DFT results

* N at the Rh Σ3 (111)[1-10] symmetric tilt GB (fcc), areal solute density 1/0.75 nm⁻²: r2SCAN meta-GGA (remark: not checked against measurements; the host has moments that may be an artifact) surface segregation energy from an interstitial site in bulk Rh, solute at its most stable site on either fracture surface (negative if bound) -2.22 eV